{"formula": "CsCuCoS2", "sg": "I-4m2", "case": "+4.5% uniaxial strain along [001]", "xc": "r2SCAN meta-GGA", "net moment [μB per atom]": 0.6}
{"formula": "iron aluminum germanide FeAlGe", "sg": "I4mm, no. 107", "xc": "r2SCAN meta-GGA", "net moment [μB per atom]": 0.3}
{"formula": "intermetallic Sc5MnPd4", "sg": "P4/mmm, no. 123", "case": "(001)-layered antiferromagnetic order", "xc": "r2SCAN meta-GGA", "net moment [μB per atom]": 0.0}
{"formula": "rubidium sodium manganese oxide RbNa2MnO4", "sg": "I-4, no. 82", "case": "in the RbNa2ReO4 lattice", "xc": "DD-r²SCANH", "net moment [μB per atom]": 0.2}
{"formula": "tin manganese sulfide SnMnS3", "sg": "P21/m, no. 11", "case": "in the CoMnS3 lattice", "xc": "r2SCAN meta-GGA", "net moment [μB per atom]": 0.2}
{"formula": "Sr2CoN2O8", "sg": "C2/m, no. 12", "case": "under 8 GPa", "xc": "HLE16", "net moment [μB per atom]": 0.2}
{"formula": "KGdTe2", "sg": "R-3m", "case": "+0.5% uniaxial strain along [1-100]", "xc": "HSE06 hybrid DFT", "net moment [μB per atom]": 1.8}
{"formula": "intermetallic MnFe2", "sg": "Fmmm, no. 69", "xc": "r2SCAN meta-GGA", "net moment [μB per atom]": 1.8}
{"formula": "intermetallic Nb3Mn5Co3Zn", "sg": "P3m1, no. 156", "xc": "HSE06 hybrid DFT", "net moment [μB per atom]": 0.9}
{"formula": "HfVSeTe3", "sg": "Pm", "xc": "DFT (PBEsol)", "net moment [μB per atom]": 0.2}
{"formula": "IrNi4Ag", "sg": "P3m1", "xc": "r2SCAN meta-GGA", "net moment [μB per atom]": 0.6}
{"formula": "FeCu3C6N6", "sg": "P-31m", "xc": "r2SCAN meta-GGA", "net moment [μB per atom]": 0.1}